Simulation summary

LAK ΔSCF on r²SCAN geometries gives an O atom (neighbours Ga at 1.77 Å (which has 4 O), Zn at 1.96 Å (4 O), Zn at 1.99 Å (4 O); 3.01 Å from the defect) at an O vacancy holding one H (charge -1; as H on metal; the missing O was bonded to 2 Ga and 1 Zn; nearest metals Ga at 1.8 Å, Zn at 2.0 Å, Ga at 2.8 Å, Zn at 3.1 Å and Zn at 3.6 Å) in low-density amorphous InGaZnO4 (5.24 g/cm³) (remark: not checked against measurements; a learned potential made the glass; it may ionize in a larger cell; metals trap two of the electrons, and in HSE06 such forms are almost never as stable as charge +1; without the cell's charged background, about 0.2 eV higher per unit of positive charge) a core-level O 1s binding-energy shift (relative to its element's mean in the defect-free film) of -0.06 eV.